1. Ga₅Al₃TeSe₇ in #156, -0.75% biaxial strain in the (0001) plane: rev-vdW-DF2 (remark: doubtful) mean electron mass 0.13 m_e
2. Cu₂InGaO₄ in #187: AM05 mean electron mass 0.46 m_e
3. AuInGeSe₄ in #82: WC (remark: doubtful: the gap is so narrow that the bands may be inverted) mean electron mass 0.04 m_e
4. WSSe in #187, -1% biaxial strain in the (0001) plane: rev-vdW-DF2 mean electron mass 0.47 m_e
5. Si₂H₇NS in #9, +0.75% biaxial strain in the (001) plane: TASK mean electron mass 0.80 m_e
6. Si₂C₃ in #12, +1% uniaxial strain along [100]: GLLB-SC mean electron mass 0.59 m_e
7. Ag₂HfSO₆ in #225, at 5 GPa: r²SCAN mean electron mass 0.34 m_e
8. SO₂Cl₂ in #43, at 1 GPa: HLE17 (remark: doubtful) mean electron mass 2.06 m_e
9. GaBr₂I in #12: r²SCAN mean electron mass 0.58 m_e
10. Al4S2Se3Te in Pm: mTASK mean electron mass 0.36 m_e
11. GeBrF3 in Cmc21, at 3 GPa: rVV10 mean electron mass 0.45 m_e
12. GeSi2O6 in C222, +0.8% biaxial strain in the (001) plane: mBJ mean electron mass 0.66 m_e
13. HgO in P3221, -0.75% biaxial strain in the (10-10) plane: rev-vdW-DF2 (remark: doubtful: the differences between the cells may be largely numerical noise or rounding) mean electron mass 1.75 m_e
14. In₄GaP₅ in #82: PBEsol mean electron mass 0.06 m_e
15. CBr₄ phase II: vdW-DF2 mean electron mass 2.93 m_e
16. TiGeO4 in Cmmm: r²SCAN mean electron mass 0.61 m_e
17. Zn₂PAs₃ in #36: LDA (remark: doubtful: the gap is so narrow that the bands may be inverted) mean electron mass 0.33 m_e
18. Sc₂GeO₄ in #166, at 3 GPa: r²SCAN mean electron mass 0.62 m_e
19. Hg3ZrSe2Br6 in P21/c: LDA (remark: doubtful) mean electron mass 0.43 m_e
20. Ba₂SrTi₃O₉ in #38, -4.5% biaxial strain in the (010) plane, other dimensions held: PBEsol mean electron mass 0.51 m_e
21. WO₃ in #113, +4.5% shear strain between [110] and [001]: r²SCAN mean electron mass 0.37 m_e; vs lab value: unstrained WO3 (P21/c): electron mass = 0.9 m_e (298 K, approximate value)
22. SiCl₄ in #217, at 1.5 GPa: LDA mean electron mass 3.07 m_e
23. BaSrYVO6 in I-4: PBEsol (remark: doubtful) mean electron mass 1.07 m_e
24. Pb₄CdS₂Se₃ in #166: HSE06 mean electron mass 0.16 m_e